Simulation summary

DFT-PBE run on Co2GaAs, (001) film, about 9 Å thick (on the ordered crystal's own axes), with Pt for the outermost Co (remark: doubtful) finished: mean nearest-neighbor separation = 2.389 angstrom, thickness d from the bottommost to the topmost atom = 8.118 angstrom, distance from a substituent to the closest unsubstituted atom of the slab = 2.447 angstrom
DFT-PBE run on BeTiB (P-6m2), (11-20) surface, 4.9 Å film finished: mean nearest-neighbor separation = 1.992 angstrom, slab thickness d between the centres of the outermost atoms = 3.364 angstrom, smallest interatomic separation = 1.794 angstrom
DFT-PBEsol run on HfZrO4 (P21), (001) surface, 10.5 Å film finished: mean nearest-neighbor separation = 2.020 angstrom, slab thickness d between the centres of the outermost atoms = 9.560 angstrom, smallest interatomic separation = 1.929 angstrom
DFT-PBEsol run on manganese distannide (101) (No. 140), 4.1 Å thick finished: mean nearest-neighbor separation = 2.629 angstrom, slab thickness d between the centres of the outermost atoms = 2.770 angstrom, smallest interatomic separation = 2.564 angstrom
DFT-PBEsol run on Au (Fm-3m), (111) surface, 9.5 Å film finished: mean nearest-neighbor separation = 2.895 angstrom, slab thickness d between the centres of the outermost atoms = 7.095 angstrom, smallest interatomic separation = 2.887 angstrom
DFT-PBEsol run on Al1 As1 Ca1 (112̄0) (No. 156), 9.9 Å thick finished: mean nearest-neighbor separation = 2.658 angstrom, slab thickness d between the centres of the outermost atoms = 8.155 angstrom, smallest interatomic separation = 2.489 angstrom
DFT-PBE run on L12 Fe3Pt (Pm-3m), (111) surface, 6.5 Å film finished: mean nearest-neighbor separation = 2.619 angstrom, slab thickness d between the centres of the outermost atoms = 4.344 angstrom, smallest interatomic separation = 2.603 angstrom
DFT (r2SCAN) run on Al1 Ga1 N1 P1 (112̄0) (No. 156), 3.5 Å thick finished: mean nearest-neighbor separation = 1.923 angstrom, slab thickness d between the centres of the outermost atoms = 2.720 angstrom, smallest interatomic separation = 1.777 angstrom
DFT (LDA) run on hexagonal molybdenum phosphide (112̄0), 4.8 Å thick finished: mean nearest-neighbor separation = 2.380 angstrom, slab thickness d between the centres of the outermost atoms = 3.646 angstrom, smallest interatomic separation = 2.321 angstrom
DFT-PBE run on Fe5Ni (Cmmm), (010) surface, 6.0 Å film finished: mean nearest-neighbor separation = 2.447 angstrom, slab thickness d between the centres of the outermost atoms = 3.993 angstrom, smallest interatomic separation = 2.435 angstrom
DFT-PBEsol run on titanium(II) sulfide (112̄0) (No. 187), 9.7 Å thick finished: mean nearest-neighbor separation = 2.417 angstrom, slab thickness d between the centres of the outermost atoms = 8.398 angstrom, smallest interatomic separation = 2.385 angstrom
DFT-PBEsol run on Co1 Fe1 Ni1 (010) (No. 44), 8.8 Å thick finished: mean nearest-neighbor separation = 2.435 angstrom, slab thickness d between the centres of the outermost atoms = 7.000 angstrom, smallest interatomic separation = 2.418 angstrom
DFT-PBEsol run on Cd2 F6 Hg1 (100) (No. 71), 3.8 Å thick finished: mean nearest-neighbor separation = 2.256 angstrom, slab thickness d between the centres of the outermost atoms = 2.103 angstrom, smallest interatomic separation = 2.231 angstrom
DFT-PBEsol run on wurtzite HgTe (P63mc), (10-10) surface, 16.0 Å film finished: mean nearest-neighbor separation = 2.784 angstrom, slab thickness d between the centres of the outermost atoms = 13.75 angstrom, smallest interatomic separation = 2.710 angstrom
r2SCAN+D3(BJ) run on Bi4 Ge1 Se8 Sn1 (No. 8), free-standing 2D crystal, layer count 2 finished: mean nearest-neighbor separation = 2.817 angstrom, thickness d from the bottommost to the topmost atom = 24.39 angstrom, mean layer spacing = 13.58 angstrom
DFT-PBEsol run on In1 N2 Sc1 (112̄0) (No. 156), 5.3 Å thick finished: mean nearest-neighbor separation = 2.047 angstrom, slab thickness d between the centres of the outermost atoms = 3.584 angstrom, smallest interatomic separation = 2.001 angstrom
DFT-PBE run on As1 Ge1 P1 Zn1 (112̄0) (No. 160), 4.0 Å thick finished: mean nearest-neighbor separation = 2.337 angstrom, slab thickness d between the centres of the outermost atoms = 2.915 angstrom, smallest interatomic separation = 2.268 angstrom
DFT-PBEsol run on TlSe-type thallium indium diselenide (101), 7.8 Å thick finished: mean nearest-neighbor separation = 2.680 angstrom, slab thickness d between the centres of the outermost atoms = 6.110 angstrom, smallest interatomic separation = 2.436 angstrom
DFT-PBE run on anti-CdI2-type Ti2O (P-3m1), (10-10) surface, 12.9 Å film finished: mean nearest-neighbor separation = 2.093 angstrom, slab thickness d between the centres of the outermost atoms = 11.60 angstrom, smallest interatomic separation = 2.001 angstrom
DFT-PBE run on β′-CuZn (110), 6.3 Å thick finished: mean nearest-neighbor separation = 2.548 angstrom, slab thickness d between the centres of the outermost atoms = 4.439 angstrom, smallest interatomic separation = 2.529 angstrom
DFT-PBE run on bismuth(III) arsenate (001) (No. 88), 11.9 Å thick finished: mean nearest-neighbor separation = 1.852 angstrom, slab thickness d between the centres of the outermost atoms = 10.70 angstrom, smallest interatomic separation = 1.713 angstrom
r2SCAN+rVV10 run on PbSb2Te4 (R-3m), sheet, 1 layer finished: mean nearest-neighbor separation = 3.084 angstrom, thickness d from the bottommost to the topmost atom = 11.22 angstrom, unit-cell edge length a = 4.346 angstrom
DFT-PBE run on Ca1 Ge1 Mg1 (110) (No. 216), 4.8 Å thick finished: mean nearest-neighbor separation = 2.804 angstrom, slab thickness d between the centres of the outermost atoms = 2.906 angstrom, smallest interatomic separation = 2.713 angstrom
DFT-PBEsol run on delafossite CuInO2 (R-3m), (10-10) surface, 3.8 Å film finished: mean nearest-neighbor separation = 1.859 angstrom, slab thickness d between the centres of the outermost atoms = 2.804 angstrom, smallest interatomic separation = 1.720 angstrom
DFT-PBEsol run on Pt1 Si2 Ta1 (100) (No. 31), 7.0 Å thick finished: mean nearest-neighbor separation = 2.450 angstrom, slab thickness d between the centres of the outermost atoms = 5.490 angstrom, smallest interatomic separation = 2.343 angstrom
r2SCAN+D3(BJ) run on O1-cobalt dioxide (No. 164), free-standing 2D crystal, layer count 2 finished: mean nearest-neighbor separation = 1.857 angstrom, thickness d from the bottommost to the topmost atom = 6.210 angstrom, mean layer spacing = 4.340 angstrom
DFT-PBEsol run on Ce2 O6 Zr1 (101̄0) (No. 164), 13.0 Å thick finished: mean nearest-neighbor separation = 2.160 angstrom, slab thickness d between the centres of the outermost atoms = 12.03 angstrom, smallest interatomic separation = 1.991 angstrom
DFT-PBE run on KMgAs (P4/nmm), (100) surface, 11.4 Å film finished: mean nearest-neighbor separation = 2.916 angstrom, slab thickness d between the centres of the outermost atoms = 9.340 angstrom, smallest interatomic separation = 2.576 angstrom
PBE+D3(BJ) run on Cu1 I2 O2 Sr2 (No. 139), free-standing 2D crystal, layer count 1 finished: mean nearest-neighbor separation = 2.566 angstrom, thickness d from the bottommost to the topmost atom = 6.832 angstrom, unit-cell edge length a = 4.030 angstrom
DFT (r2SCAN) run on In2 N3 Sc1 (100) (No. 36), 16.0 Å thick finished: mean nearest-neighbor separation = 2.105 angstrom, slab thickness d between the centres of the outermost atoms = 14.07 angstrom, smallest interatomic separation = 2.061 angstrom
DFT-PBE run on Ag1 Al1 (112̄0) (No. 166), 10.4 Å thick finished: mean nearest-neighbor separation = 2.759 angstrom, slab thickness d between the centres of the outermost atoms = 8.833 angstrom, smallest interatomic separation = 2.698 angstrom
DFT-PBEsol run on Hg2SeTe (R3m), (11-20) surface, 11.2 Å film finished: mean nearest-neighbor separation = 2.662 angstrom, slab thickness d between the centres of the outermost atoms = 9.645 angstrom, smallest interatomic separation = 2.591 angstrom